Computed values

r2SCAN+U gives MnCrGeO6 (P42nm) a bulk modulus of 253 GPa.
DFT-r2SCAN predicts that TaHfMg2N4 (P2/m) has a Fermi-level density of states of 0.20 per eV per atom.
r2SCAN+U gives PuNaO2 (C2/c) an absolute value of the spin moment μS at the Pu site (SOC included) of 4.24 μB and a spin contribution to the total magnetic moment with SOC of 4.86 μB per formula unit.
DFT-r2SCAN gives GaCoY3 (C2/m) a 4p orbital population per Ga atom (occupied states) of 2.5 and a DOS-weighted average of E − EF over occupied Ga 4p states of -1.70 eV.
DFT-r2SCAN gives Al4InAu3La2 (P-4m2) a Fermi-level DOS including spin-orbit effects of 0.38 per eV per atom.
r2SCAN+rVV10 shifted to the HSE06 gap gives CdC4O4·2H2O (P21/c) an absorption threshold for vertical transitions at α = 1 μm⁻¹ of 4.29 eV, a calculated absorption onset relative to the band gap of 0.18 eV, an absorption threshold for vertical transitions at α = 10 μm⁻¹ of 4.46 eV, a 589 nm absorption coefficient due to k-conserving transitions of 0.00 per μm and an ideal solar conversion efficiency of a 0.5 micron thick PV cell without phonon-assisted absorption of 0.0 %.
r2SCAN+rVV10 gives Bi3AsTe2 (C2/c) a shear modulus of 13.7 GPa, a Young's modulus E of 37.7 GPa, a Poisson's ratio (μ) of 0.37, a theoretical density of 8.60 g/cm3, a K of 48.4 GPa and an elastic anisotropy index Aᵁ of 16.
DFT-r2SCAN predicts that GdAg2In (Fm-3m) has a largest spin magnetic moment in an atom-centered sphere of 7.13 μB.
DFT-r2SCAN predicts that CuGaW2O8 (C2/c) has a 5d orbital population per W atom (occupied states) of 3.1, an occupied W 5d band center relative to the valence band maximum of -6.59 eV, a 2p orbital population per O atom (occupied states) of 4.9 and an occupied O 2p band center relative to the valence band maximum of -5.25 eV.
r2SCAN shifted to the HSE06 gap+SOC predicts that BiCaFrCl6 (P312) has a long-wavelength refractive index of 1.76, an ion-clamped dielectric constant of 3.09, a refractive index n (λ = 589 nm) of 1.81, a long-wavelength birefringence of 0.010, a Δn at 589 nm of 0.012 and an Abbe value of 17.
r2SCAN+U predicts that YMnGaO5 (Pbam) has a 4d orbital population per Y atom (occupied states) of 1.1, an occupied Y 4d band center relative to the valence band maximum of -2.68 eV, a 3d orbital population per Mn atom (occupied states) of 4.8, an occupied Mn 3d band center relative to the valence band maximum of -3.75 eV, a 4s orbital population per Ga atom (occupied states) of 0.5 and an occupied Ga 4s band center relative to the valence band maximum of -5.48 eV.
r2SCAN+rVV10 shifted to the HSE06 gap predicts that C10H10N8O6S (C2/c) has a long-wavelength refractive index of 1.80, an ion-clamped dielectric constant of 3.23, a refractive index n (λ = 589 nm) of 1.84, a long-wavelength birefringence of 0.461, a Δn at 589 nm of 0.522 and an Abbe value of 23.